{"formula": "Hf1 O2", "sg": "P2_1/c", "case": "baddeleyite, a < b < c, β = 100°, compressive load ∥ [001], other σ_ij = 0", "xc": "r2SCAN", "remark": "the structure may change to another form before the highest stress; past the first instability in r2SCAN", "Hf-O bond length (most elongated or least shortened bond) under a compressive strain of 26% [angstrom]": 2.235, "Hf-O bond length (most elongated or least shortened bond) under a compressive strain of 27% [angstrom]": 2.254, "Hf-O bond length (most elongated or least shortened bond) under a compressive strain of 28% [angstrom]": 2.271, "Hf-O bond length (most elongated or least shortened bond) under a compressive strain of 30% [angstrom]": 2.303}